formula; system; method; remark; electric quadrupole interaction constant C_Q(⁶⁷Zn) [MHz]; electric field gradient asymmetry parameter
a-InGaZnO₄ model prepared by cooling at 270 K/ps; "Zn atom (bonded to 4 O; 2.46 Å from the defect) at interstitial H (charge -1; as a hydroxyl; nearest metals Zn at 2.5 Å, In at 2.7 Å, Ga at 2.9 Å, In at 3.0 Å and In at 3.0 Å)"; r2SCAN meta-GGA; "such values missed their lab check; a learned potential made the glass; it may ionize in a larger cell; metals trap two of the electrons, and in HSE06 such forms are almost never as stable as charge +1"; -20.1; 0.77